Calculated properties

diamond cubic Si (Fd-3m), interstitial Rh, net spin 2 μB at charge +1 and 1 μB at charge 0 by r2SCAN (remark: such values missed their lab check) → emission bandwidth at 0 K for electron capture by a center of charge +1 0.03 eV